| Compound | Symmetry | Case | Method | Remark | Surface energy [J/m²] |
|---|---|---|---|---|---|
| orthorhombic Co1 Fe3(010) surface | Cmmm | film thickness 5.9 Å | GGA-PBEsol | - | 2.75 |
| BSb | F-43m | (110) surface, 9.3 Å film | GGA-PBE | - | 1.22 |
| hexagonal iron monotelluride(10-10) surface | - | film thickness 7.1 Å | CHGNet 0.3.0 (machine-learned potential) | - | 0.34 |
| LaRu2P2 | I4/mmm | (101) surface, 3.8 Å film | r²SCAN | doubtful: it includes the strain energy of another functional's geometry | 1.66 |